1. 4H-SiC with aluminum doping of 10^20.7 cm⁻³ for a growth temperature of 2200 °C and an anion share of 1: VASP (PBEsol) log10 hole carrier concentration (cm-3) 20.70, E_A − E_V 0.160 eV, dopant supersaturation -0.00406 eV